Computed values

Ti2Ag in I4/mmm, (101) surface, 14.1 Å film / LDA / computed band gap 0.00 eV
Pb3SSeTe(100) in C2/m, film 6.5 angstroms in thickness / HSE / computed band gap 0.35 eV
Cs2CdGeS2O2 in C2 / DSH / computed band gap 4.03 eV
Mg2ZrRh in I4/mmm / r²SCAN / computed band gap 0.00 eV
MnPtF6 (manganese platinum fluoride) in R-3, (10-10) facet, film 4.5 angstroms in thickness / r²SCAN (remark: not the ground state) / computed band gap 0.39 eV
Hf2Ta3 intermetallic, film with its surfaces parallel to the (001) planes, slab thickness ca. 9 Å, Miller indices {433} in the underlying cubic lattice, Ti substitution at the outermost Hf positions / HSE / computed band gap 0.00 eV
YMnAu4 intermetallic, film with its surfaces parallel to the (110) planes, approx. thickness 8 Å, Cu instead of the outermost Au / GGA-PBEsol / computed band gap 0.00 eV
L12 Ru3Nb / HSE / computed band gap 0.00 eV [experiment: Ru3Nb (phase not stated): band gap 0 eV (a metal, no gap)]
Ga2Al2P3As in P3m1, (11-20) surface, 7.8 Å film / r²SCAN / computed band gap 2.14 eV
HfNbTa2C4 (hafnium niobium tantalum carbide) in P-1 / HSE12+SOC / computed band gap 0.00 eV
Sn4Ge2PbSi in Cm / r²SCAN / computed band gap 0.00 eV
Mg2RhSi (magnesium rhodium silicide) in P63/mmc, (10-10) facet, film 7.2 angstroms in thickness / HSE / computed band gap 0.00 eV
CaPS3 in R-3, sheet, 2 layers / r2SCAN+D3(BJ) / computed band gap 3.18 eV
In4AlP2Sb3 in C2, (100) surface, 9.7 Å film / HSE / computed band gap 1.38 eV
AlCuSTe(010) in Cc, film 4.0 angstroms in thickness / HSE / computed band gap 3.26 eV
Y4PoTe3 in Pm-3m / r2SCAN+SOC / computed band gap 0.00 eV